Simulation summary

SrAcFeTaO₆ (P1̄, #2)
functional: r²SCAN+U
density: 8.07 g/cm³
decomposition energy ΔEd (compound minus competing phases): -12 meV/atom